Calculated properties

orthorhombic La3Pd3Ga8 (Immm); DFT (r2SCAN); colour parameter L*: 82; color coordinate a*: 0.00; CIELAB b* (+ yellow, − blue): 1; C* value in CIELAB color space: 1
tetragonal Ag2Ga2Bi (I4/mmm); DFT (r2SCAN); colour parameter L*: 90; color coordinate a*: 1; CIELAB b* (+ yellow, − blue): 0.00; C* value in CIELAB color space: 1
Ca4Mg3Ag (P4/mmm); DFT (r2SCAN); colour parameter L*: 79; color coordinate a*: 5; CIELAB b* (+ yellow, − blue): -2; C* value in CIELAB color space: 6
cubic Ba2AgTeO6 (Fm-3m); DFT (r2SCAN); colour parameter L*: 35; color coordinate a*: 48; CIELAB b* (+ yellow, − blue): 8; C* value in CIELAB color space: 48
monoclinic Cu8Zn2Si (C2/m); DFT (r2SCAN); colour parameter L*: 85; color coordinate a*: 7; CIELAB b* (+ yellow, − blue): 17; C* value in CIELAB color space: 19
SrAg2In2 (I4/mmm); DFT (r2SCAN); colour parameter L*: 85; color coordinate a*: -2; CIELAB b* (+ yellow, − blue): 2; C* value in CIELAB color space: 3
orthorhombic Cu3SF2 (Imm2); DFT (r2SCAN); colour parameter L*: 60; color coordinate a*: 3; CIELAB b* (+ yellow, − blue): 15; C* value in CIELAB color space: 16
monoclinic Zr5Co2 (C2/c); DFT (r2SCAN); colour parameter L*: 80; color coordinate a*: 0.00; CIELAB b* (+ yellow, − blue): 2; C* value in CIELAB color space: 2